r2SCAN predicts that ZrVAl in P4mm has a total magnetic moment per atom of 0.08 Bohr magnetons per atom.
r2SCAN predicts that MgTiIrPt in F-43m has a lightness (L*) of 74, a redness (a*) of 4, a CIELAB b* of -1 and a chroma in the CIE L*a*b* colour space of 4.